Simulation summary

With MACE-MPA-0 (machine-learned potential), we obtain for a substitutional selenium impurity at the oxygen site (4-fold site) in γ-Ba₄Ta₂O₉ (space group P6₃/m) (on 1 of 18 sublattice sites) an energy of substitution of 2.72 eV.
Calculations on the (010) surface of Ca5MnP4 (space group Cm) (4.0 Å film) with HSE12s (remark: not the ground state) yield a theoretical band gap of 1.50 eV.
With HSE, we obtain for FeRhPd (space group P4/nmm) an average DOS within approximately ±0.2 eV of the Fermi level of 0.468 states/eV per atom, a spin polarisation in the vicinity of the Fermi level of -44.42 % and a highest spin magnetic moment among all atomic sites of 3.594 μB.
With HSE06+D3, we obtain for a 2D sheet of TaSe₂H (space group R3m) (3 ML) (remark: doubtful) an ionization energy of 6.08 eV.
Calculations on Ta2WMn (space group Pmma) with BEEF-vdW yield an average DOS within approximately ±0.2 eV of the Fermi level of 0.556 states/eV per atom.
With GGA-PBEsol, we obtain for a Zr₆PdIn(1 0 0) slab (space group I4/mmm) (4.4 Å thick film) a vacuum work function of 3.92 eV.
With MACE-MPA-0 (machine-learned potential), we obtain for a neutral ruthenium monovacancy (14-fold site) in Ru₂RhNi₂Al₅ (space group P4mm) (40-atom supercell, elemental reference states) a defect formation energy of 1.33 eV.
Calculations on ordered SrSe₀.₈Te₀.₂ (space group I4/m) with GGA-PBEsol (remark: doubtful) yield an electron effective mass m* of 0.37 m_0.
Calculations on CoPt₂ (space group P-62m) with HSEsol (remark: doubtful: the run may have ended in a false, metastable or unconverged electronic or spin state) yield an average DOS within approximately ±0.4 eV of the Fermi level of 0.384 states/eV per atom, a spin polarisation in the vicinity of the Fermi level of -39.92 % and a highest spin magnetic moment among all atomic sites of 2.465 μB.
Calculations on a substitutional silicon impurity at the boron site (site 3 of 5) in AlB₅N₆ (space group P3m1) (doped with 20% silicon) with r²SCAN (remark: doubtful) yield a net μ_spin per cell of 0.091 μB and a highest spin magnetic moment among all atomic sites of 0.016 μB.
Calculations on a substitutional manganese impurity at the iron site (8-fold site) in Ti₃VFe₄ (space group P4/mmm) (on 1 of 16 sublattice sites) with r²SCAN (remark: doubtful) yield an average DOS within approximately ±0.4 eV of the Fermi level of 0.651 states/eV per atom, a spin polarisation in the vicinity of the Fermi level of -4.51 %, a net μ_spin per cell of 8.623 μB and a highest spin magnetic moment among all atomic sites of 2.288 μB.
With BEEF-vdW, we obtain for a Pt₂AgCu₄(11-20) slab (space group R3m) (4.0 Å thick film) a vacuum work function of 4.91 eV.
Calculations on a neutral antimony monovacancy (5-fold site) in Sr₂Rh₄BiSb₃ (space group C222) (30-atom supercell, elemental reference states) with HSE (remark: doubtful: it includes the strain energy of another functional's geometry) yield a defect formation energy of 3.08 eV.
With GGA-PBEsol, we obtain for Ti₃Ni₅ (space group P4/mmm) a theoretical band gap of 0.00 eV.
With r²SCAN+rVV10+SOC, we obtain for a 2D sheet of TeAsI (space group P2₁/m) (1L) (remark: doubtful: it includes the strain energy of another functional's geometry) a formation enthalpy of -0.17 eV per atom.
With GGA-PBEsol, we obtain for the (0001) surface of Mg2In7 (space group P-31m) (7.3 Å film) (remark: doubtful: the k-mesh, or the interpolation on it, may be too coarse) a vacuum work function of 4.24 eV.